Calculated properties

a single Hf adatom on bare GaN(10-10)
functional: r2SCAN+rVV10
remark: this method missed its lab check on metal adatoms; a lower site may have been missed; the adatom is metastable, as it's lower once it enters or rearranges the surface
adsorption energy from the free atom (negative if bound): -5.800 eV

HZO (HfZrO4) (No. 7), H–Ti defect pair (H(i)–Ti(Hf)), polar orthorhombic phase, Hf and Zr in alternate (001) planes, charge -3, spin 1, about C1 symmetry, nucleus: Zr with 7 O at 2.07 to 2.34 Å, 3.4 Å from the atom with the most spin
functional: PBEsol on HSE06 geometries
remark: hardly checked against measurements for such a metal; the isotropic part is numerically unsure by about 3 MHz; the isotropic part lacks core polarization
isotropic ⁹¹Zr hyperfine coupling a: 3.80 MHz

gas-phase protonolysis WO2Cl2 + CH3C(O)OH → WO2(CH3C(O)O)Cl + HCl
functional: ωB97M-V//ωB97X-D3(BJ)
Eckart tunneling factor at the highest transition state (100 °C): 1
Eckart tunneling factor at the highest transition state (200 °C): 1
Eckart tunneling factor at the highest transition state (300 °C): 1
Eckart tunneling factor at the highest transition state (400 °C): 1

OH-terminated amorphous HfO2 (6.7 OH nm⁻²), C atom (bonded to 3 H and O; one of 4 alike) of intact adsorbed Ti(OMe)4, adsorbate coverage of 0.84 per nm²
functional: r2SCAN ΔSCF on r2SCAN+rVV10 geometries
remark: its lab check passed, but had no case like this; one small patch, and a learned potential made the glass; a bond of the surface opens
core-level C 1s binding energy (from the vacuum level of the adsorbate-free surface, calibrated to one measured line): 290.62 eV

Si at the Σ9 (114)[1-10] symmetric tilt grain boundary in bcc W, 1.17 solute atoms/nm²
functional: RPBE
remark: the same calculation in r2SCAN missed its lab check
segregation energy from its most stable site in bulk W (negative if bound) (most stable site): -1.53 eV

otherwise clean Si(001)-2×1, reaction SnH3* → SnH2* + H* (decomposition of an adsorbed fragment; the group's H moves to a surface Si atom that is three or more bonds from its site, and its Sn atom bonds to a surface Si atom that is two bonds from its site) at the two atoms of one dimer (Si-SnH3 and Si-H), 2.36 nm² cell
functional: transition-state theory on RPBE//r2SCAN+rVV10
remark: r2SCAN+rVV10 missed its lab check on barriers; a state with two lone dangling bonds may have a lower, spin-polarized form
log10 of the rate constant of crossing the barrier in s⁻¹ (400 °C): 9.4
log10 of the rate constant of crossing the barrier in s⁻¹ (600 °C): 9.9
log10 of the rate constant of crossing the barrier in s⁻¹ (800 °C): 10.3
log10 of the rate constant of crossing the barrier in s⁻¹ (1000 °C): 10.6

step in which adsorbed CHC(O)CHC(O)O and adsorbed O react to give adsorbed CC(O)CHC(O)O and adsorbed OH on Pt(111)
functional: harmonic transition-state theory on r2SCAN+rVV10//rev-vdW-DF2
remark: the same calculation in rev-vdW-DF2 missed its lab check on barriers
log10 of the forward rate constant in s⁻¹ (200 °C, per site at unit coverages): -2.6
log10 of the forward rate constant in s⁻¹ (300 °C, per site at unit coverages): 0.2
log10 of the forward rate constant in s⁻¹ (400 °C, per site at unit coverages): 2.1
log10 of the backward rate constant in s⁻¹ (300 °C, per site at unit coverages): 0.3

reaction NiCl2* → NiCl* + Cl* on Ni-terminated δ-Ni2Si(100) (axes b < a < c) precovered with 3.8 N(CH3)2 per nm², lateral cell area: 1.05 nm²
functional: optB88-vdW//rev-vdW-DF2
remark: this method puts whole depositions too far uphill; the surface itself rearranges; the layer rearranges into a higher form than its reference, and a lower one may exist
reaction energy (each species adsorbed separately): -0.24 eV

one Nb atom on free-standing monolayer h-BN with a 21.8° tilt boundary of pentagons and heptagons, with N-N bonds, where it lands from below
functional: r2SCAN+rVV10
remark: this method missed its lab check
height above the sheet's mid-plane: -2.47 Å

amorphous oxide with a metal composition of In:Ga:Zn = 2:1:2, O atom (bonded to 1 In, 1 Ga and 1 Zn; 2.90 Å from the defect) at an O vacancy holding two H (charge 0; as two H on metals; the missing O was bonded to 1 In, 1 Ga and 1 Zn; nearest metals Ga at 1.7 Å, Zn at 2.1 Å, In at 2.2 Å, Zn at 3.4 Å and Ga at 3.5 Å)
functional: r²SCAN
remark: such values missed their lab check; a learned potential made the glass
quadrupole coupling C_Q of ¹⁷O: 4.49 MHz
field-gradient asymmetry η: 0.22

zinc-blende ZnS (F-43m), Ag on Zn's site next to Cl on S's site, in its lowest form at each charge
functional: r²SCAN
remark: not checked against measurements
lowest principal value of the elastic dipole (positive if it expands the crystal) (charge 0): 4.8 eV
middle principal value of the elastic dipole (positive if it expands the crystal) (charge 0): 6.6 eV
highest principal value of the elastic dipole (positive if it expands the crystal) (charge 0): 6.6 eV

hexagonal lanthana (No. 164), Mn-for-La substitution, charge -1, spin 5/2, about C3v symmetry, nucleus: O with 1 Mn at 2.08 Å and 3 La at 2.41 to 2.48 Å, 2.08 Å from the atom with the most spin, mean of 3 alike
functional: PBEsol on HSE06 geometries
isotropic ¹⁷O hyperfine coupling a: -3.52 MHz
axial ¹⁷O hyperfine coupling b (A∥ = a + 2b): 0.47 MHz
quadrupole coupling eQVzz/h of ¹⁷O: -1.71 MHz
net spin on the atom (in its Voronoi cell): 0.090 electrons

gaseous TeH(iPr), name: hydrido(isopropyl)tellurium
functional: binary-encounter-Bethe (BEB) theory on G0W0 levels//ωB97X-D3(BJ)
remark: not checked against measurements
electron energy at the peak of the ionization cross section: 62 eV

S-substituted bixbyite Y2O3(111) (0.5 O per nm² replaced by S, starting from the bare surface), reaction O(surface) + H2S(g) → S(surface) + H2O(g), A = 1.94 nm² per surface cell
functional: RPA@PBEsol//r2SCAN+rVV10
remark: not checked against measurements
mean reaction energy (from zero up to this coverage): -0.29 eV

amorphous oxide with a metal composition of In:Ga:Zn = 2:3:1, O atom (bonded to 2 Ga and 1 Zn; 3.31 Å from the defect) at an O vacancy (charge +2; the missing O was bonded to 2 In and 1 Ga; nearest metals In at 1.7 Å, Ga at 2.1 Å, In at 2.5 Å, Ga at 2.8 Å and Zn at 3.0 Å)
functional: LAK on r2SCAN geometries
remark: such values missed their lab check; a learned potential made the glass; includes a lasting rearrangement of the glass
quadrupole coupling C_Q of ¹⁷O: 5.21 MHz

amorphous Al2O3 on amorphous InGaZn4O7, Al atom (bonded to 4 O at 1.70 to 1.94 Å; 3.1 Å from the defect's centre; 0.3 Å into the amorphous InGaZn4O7 from the interface) at an O vacancy (charge +2; 1.0 Å into the amorphous InGaZn4O7 from the interface) in a stack
functional: PBEsol ΔSCF on HSE06 geometries
remark: atoms' shifts narrowly missed their lab check; one small model of the interface; includes a wider rearrangement of the stack; the frozen core made Al's shifts 12% off in test molecules; includes this model's interface dipole
core-level Al 2p binding-energy shift (relative to the mean line inside the amorphous Al2O3 without the defect): 0.21 eV
initial-state part of the Al 2p shift (relative to the mean line inside the amorphous Al2O3 without the defect): 0.43 eV
final-state (screening) part of the Al 2p shift (relative to the mean line inside the amorphous Al2O3 without the defect): -0.22 eV

reaction CoCp(CO)2* → Co(CO)2* + (Cp)* on Co/Si-terminated CoSi(100) precovered with 6.4 Cl per nm², lateral cell area: 1.56 nm²
functional: rev-vdW-DF2
remark: this method missed its lab check on clean surfaces' barriers; the surface itself rearranges; the layer rearranges into a higher form than its reference, and a lower one may exist; DFT didn't follow the whole path
activation barrier from the adsorbed reactant: 1.59 eV

(Li, Hf) co-doped layered hexagonal GaN with 12.5% Li and 25% Hf on the cation sites, layers held flat, fully relaxed Ga30Hf12Li6N48 supercell, one special quasi-random structure
functional: HSE06 on r2SCAN+rVV10 geometries
remark: not checked against measurements
highest filled level relative to the wurtzite phase's (aligned at the anions): 0.22 eV
lowest empty level relative to the wurtzite phase's (aligned at the anions): 0.01 eV

elementary step Al(CH3)2(ads) + CuI(ads) → Al(CH3)2I(ads) + Cu(ads) on θ-CuAl2(101) (Al/Cu termination)
functional: rev-vdW-DF2
Cu-I distance in the transition state (breaking bond): 3.28 Å
Al-I distance in the transition state (forming bond): 2.80 Å
magnitude of the transition state's imaginary frequency (rigid slab): 17 cm-1
net Bader charge on the adsorbate in the transition state: -1.00 e
zero-point correction to the forward barrier: 0.01 eV

trigonal diniobium nitride (Nb2N) (No. 162), Pd diffusion by exchange with a vacancy, on the Nb sublattice, in a pair with one Nb vacancy
functional: PBEsol on r2SCAN geometries
remark: not checked against measurements
solute-vacancy binding energy (positive if they attract): 0.29 eV

the aqueous cleavage of the Ge-O bond of GeF3-OSi(OH)3 (a cluster model of a silicate of Ge) by H3PO4, 3 further explicit waters, etchant at 1 mol/L, associative path
functional: ωB97M-V/C-PCM//B3LYP-D4
remark: this method missed its lab check; the change with temperature is unreliable
log10 of the Eyring rate per bond in s⁻¹ (80 °C, 1 mol/L of etchant): 3.0
log10 of the Eyring rate per bond in s⁻¹ (160 °C, 1 mol/L of etchant): 4.7

clean (100) surface of NiO, reaction NiCl2(py)* + 2 H* (on O) → Ni vacancy holding 2 H + NiCl2(py)(g) (py = pyridine) at a top Ni atom (originally bonded to 5 O), A = 1.38 nm² per surface cell
functional: rev-vdW-DF2//r2SCAN+rVV10
remark: not checked against measurements
desorption energy of the etch product: 2.63 eV

clean (110) face of GaAs, reaction PH3(g) → PH2* + H* (dissociative adsorption; PH2 goes to the In atom and H to the As atom) at two bonded surface atoms (bare In and bare As), lateral cell area of 1.35 nm²
functional: transition-state theory on r2SCAN+rVV10
remark: this method missed its lab check on barriers; the adsorbed state is at another site
log10 of the rate constant of crossing the barrier in s⁻¹ (from the adsorbed state, 400 °C): 1.8
log10 of the rate constant of crossing the barrier in s⁻¹ (from the adsorbed state, 550 °C): 3.8
log10 of the rate constant of crossing the barrier in s⁻¹ (from the adsorbed state, 700 °C): 5.1

a-GaZnO (Ga:Zn = 2:1), Zn atom (bonded to 4 O; 2.40 Å from the defect) at interstitial H (charge +1; as a hydroxyl; nearest metals Zn at 2.4 Å, Ga at 2.4 Å, Ga at 2.6 Å, Zn at 2.6 Å and Ga at 2.8 Å)
functional: r²SCAN
remark: such values missed their lab check; a learned potential made the glass; includes a lasting rearrangement of the glass
quadrupole coupling C_Q of ⁶⁷Zn: 15.1 MHz
field-gradient asymmetry η: 0.12

wurtzite CaO alloyed with Be, 8 Be for Ca in 16 formula units, one special quasirandom structure, stress-free
functional: r2SCAN+rVV10
remark: not checked against measurements; the rock-salt cell is probably only metastable; the rock-salt cell is partly reconstructed; the wurtzite cell is probably only metastable; the wurtzite cell's phonons weren't tested
energy relative to the rock-salt phase: -12.6 meV per formula unit

α-cristobalite SiO2(101) with a single-silanol density of 4.9 nm⁻², reaction O-Si(SiCl3)Cl2* + N2H4 → O-Si(SiCl3)Cl(NHNH2)* + HCl (co-reactant's ligand exchange; following O-H* + Si2Cl6 → O-Si(SiCl3)Cl2* + HCl; the grafted Si is bonded to one O of the surface; SiCl3 = trichlorosilyl), lateral cell size 1.63 nm²
functional: r2SCAN+rVV10
remark: the saddle covers only part of the step
H-Cl distance at the transition state (a bond that the reaction forms): 1.94 Å
Si-N distance at the transition state (a bond that the reaction forms): 1.88 Å
N-H distance at the transition state (a bond that the reaction breaks): 1.06 Å
Si-Cl distance at the transition state (a bond that the reaction breaks): 2.97 Å

amorphous In-Ga-Zn oxide (In:Ga:Zn = 1:4:1), O atom (bonded to 3 Ga at 1.87 to 1.89 Å), defect-free, quenched sample 5
functional: LAK on r2SCAN geometries
remark: such values missed their lab check; a learned potential made the glass
quadrupole coupling C_Q of ¹⁷O: 5.45 MHz

Ru(0001), with a full layer of H in fcc hollows, C atom (in a molecule with no bond to the surface; bonded to 3 H and C; one of 2 alike) of intact adsorbed AlMe2(OiPr), coverage 0.99 per nm²
functional: RPBE ΔSCF on r2SCAN+rVV10 geometries
remark: not checked against measurements; at best metastable, as a reacted form is lower
core-level C 1s binding-energy shift (relative to C bonded to 3 H and C in gaseous AlMe2(OiPr), after adding the adsorbate-free surface's work function): -1.39 eV

a-InZnO (In:Zn = 1:1), O atom (bonded to 3 In and 1 Zn at 2.00 to 2.25 Å), melt-quench model no. 5, without defects
functional: r2SCAN with semicore states
remark: such values missed their lab check; a learned potential made the glass
quadrupole coupling C_Q of ¹⁷O: -2.68 MHz

Ir(111), with a quarter layer of O in fcc hollows (2×2), band of the C-H stretch of CH bonded to two C and Ir (the higher in wavenumber of 2 such; 4 modes per cell) at the reacting site after the step RuCp2 → Ru(C5H5)* + C5H5*, 1.0 nm² cell
functional: r2SCAN+rVV10
remark: the product may have lower forms
mean length of the stretching bonds: 1.083 Å
Cartesian force constant between the bond's two atoms (along the bond): 33.2 eV/Å²

bare GaP(110) slab, etch step *PH2 + *PH → *P + PH3(g) (PH3 forming from PH2 and a neighbouring PH; once the site has reacted with 3 HCl), 1.25 nm² slab model
functional: HSE06-D3(BJ)//r2SCAN+rVV10
remark: not checked against measurements; a better way to the gas may need less; the product's form varies between like surfaces
desorption energy of the gaseous product: 1.20 eV

β-gallium(III) oxide, Rh-for-Ga substitution, charge +1, spin 1/2, on the Ga site with 6 O at a mean 2.00 Å, about Cs symmetry, nucleus: Ga with 6 O at 1.92 to 2.13 Å, 3.12 Å from the atom with the most spin, mean of 2 alike
functional: DD-PBE0 on HSE06 geometries
quadrupole coupling eQVzz/h of ⁶⁹Ga: 10.9 MHz
net spin on the atom (in its Voronoi cell): 0.001 electrons